Computed values

According to PET-MAD-S 1.6 (machine-learned potential), monoclinic Hf2ZnSi (#11) has a ΔHf of -0.6 eV atom⁻¹.

According to MACE-MPA-0 (machine-learned potential), tetragonal Nb2Ru3Al (#123) has a ΔHf of -0.5 eV atom⁻¹.

According to HSE06, orthorhombic In4GaAs4Sb (#44) (remark: doubtful: it includes the strain energy of another functional's geometry) has a ΔHf of -0.3 eV atom⁻¹.

According to r2SCAN, HfZrN (P3m1) has a ΔHf of -1.4 eV atom⁻¹.

At the r2SCAN level, orthorhombic Al3BP3As (#25) shows a ΔHf of -0.4 eV atom⁻¹.

According to r2SCAN, orthorhombic NiAgIn2 (#44) has a ΔHf of -0.1 eV atom⁻¹.

At the LDA level, RuRhAl2 (Fm-3m) (remark: doubtful: it includes the strain energy of another functional's geometry) shows a ΔHf of -0.9 eV atom⁻¹.

According to PBEsol, orthorhombic RuNi4 (#71) has a ΔHf of 0.1 eV atom⁻¹.